{"formula": "trigonal hafnium titanium tin sulfide Hf₂TiSnS₈", "sg": "P3m1", "case": "neutral Sn_S (site 8 of 8), relative to the pure elements, supercell of 36 atoms", "xc": "r2SCAN+D3(BJ)", "formation energy [eV]": 4.43}
{"formula": "tetragonal GeIr₂LaSi", "sg": "I4mm", "case": "neutral V_Ir, relative to the pure elements, supercell of 25 atoms", "xc": "GGA-PBEsol", "formation energy [eV]": 1.76}
{"formula": "tetragonal zirconium palladium antimonide Zr₃Pd₄Sb₄", "sg": "I-42m", "case": "neutral Sbᵢ, relative to the pure elements, supercell of 33 atoms", "xc": "HSE", "remark": "doubtful: it includes the strain energy of another functional's geometry", "formation energy [eV]": 2.35}
{"formula": "triclinic intermetallic Au₅Ag₄Zn₄", "sg": "P-1", "case": "neutral Au_Ag, relative to the pure elements, supercell of 26 atoms", "xc": "r2SCAN+SOC", "remark": "doubtful: it includes the strain energy of another functional's geometry", "formation energy [eV]": -0.18}